We ran PBEsol on the (10-10) surface of AgGa3Al (P63mc) (7.7 Å film) and found that its DOS near EF (about ±0.2 eV) is 0.354 states/eV per atom.